Simulation summary

3C-CSi in F-43m, iron-on-carbon substitution, q = +1, S = 1/2, Fe displaced into an interstitial-vacancy-like configuration | PBEsol (partly with r2SCAN force constants) + T-matrix (remark: not checked against measurements; the defect's scattering is probably a little low; a weak resonance can come from the cell's size; leaves out scattering by the defect's spin or reorientation; from a small supercell, whose images affect the defect strongly; rough, as it relaxed to another structure than r2SCAN's; that move may be an artifact of one k-point; sensitive to a small gap between the defect's levels) | resonant phonon-scattering frequency: 3.8 THz